Simulation summary

Formula & Space group & System & Theory & Remark & Result \\
\hline
theta-Al2O3 & C2/m & Hf on Al's site next to interstitial H, charge -1, spin 1/2, on the Al site with 6 O at a mean 1.93 Å, about Cs symmetry, nucleus: Al with 6 O at 1.86 to 2.06 Å, 3.13 Å from the atom with the most spin, mean of 2 alike & DD-PBE0 on HSE06 geometries & - & quadrupole coupling eQVzz/h of ²⁷Al 5.19 MHz; net spin on the atom (in its Voronoi cell) 0.004 electrons \\
wurtzite AlN & P63mc & Zr on Al's site next to a vacancy of Al, charge +1, spin 3/2, about Cs symmetry, nucleus: Al with 4 N at 1.87 to 1.88 Å, 1.87 Å from the atom with the most spin, mean of 2 alike & HSE06 & the ground state is unsure; the sign means little, as η is near 1 & quadrupole coupling eQVzz/h of ²⁷Al -2.43 MHz; field-gradient asymmetry η 0.91 \\